GaAlN2 (P3m1), +2% uniaxial strain along [11-20], other dimensions held
functional: SCAN
calculated minimum direct band gap: 3.276 eV

MoW₃Nb₄ (Pm, #6), -3% biaxial strain in the (001) plane
functional: r2SCAN
mean atomic volume: 16.4 Å3/atom

Pt₃Pd₃Si₂ (Pmmm, #47)
functional: SevenNet-l3i5 (machine-learned potential)
mean atomic volume: 14.8 Å3/atom

MnZrSr₂O₆ (P4/mmm, #123)
functional: PW91
remark: not the ground state
magnetization M: 0.30 Bohr magnetons per atom

CdPt₃Se₄, nanosheet, on the lattice of Pt3GeSe4
functional: optB88-vdW
remark: doubtful
ionisation energy: 5.55 eV

Zn₄CdS₅ (I4̄m2, #119)
functional: Stillinger-Weber (force field)
elastic stiffness constant C44: 25.30 GPa
ν_H: 0.344
isotropic aggregate V_P: 5.067 km s⁻¹
transverse acoustic velocity v_T in polycrystalline form: 2.471 km s⁻¹
θ_D^el: 301.0 K

Zr₂HfSiO₈ (C2/m, #12), -3% uniaxial strain along [100]
functional: MS2
calculated E_gap: 2.80 eV

GaMn₆O₈ (R3̄m, #166)
functional: PBE+U
largest on-site spin moment: 4.540 μB

NiTaSi (F4̄3m, #216)
functional: PBE
lowest optical phonon frequency at Γ (imaginary shown as negative): 229.1 cm^-1

TiMgO₃ (Pm3̄m, #221)
functional: MACE-MPA-0+D3(BJ) (machine-learned potential)
formation energy: -2.70 eV per atom
lab value: TiMgO3 (geikielite, rhombohedral, R-3): formation enthalpy = -1573 kJ/mol (298 K)

VMoTiN₃ (Imm2, #44)
functional: r2SCAN
length of lattice vector a: 2.954 Å
b-axis lattice constant: 4.214 Å
lattice constant c: 9.122 Å
ρ: 6.925 g/cc
average distance from each atom to its closest neighbor: 2.067 Å
shortest center-to-vertex distance in the Ti coordination polyhedron: 2.060 Å

Sn₄AgAu₂Ni (P2/m, #10)
functional: r2SCAN
remark: doubtful: it includes the strain energy of another functional's geometry
formation energy: -0.11 eV per atom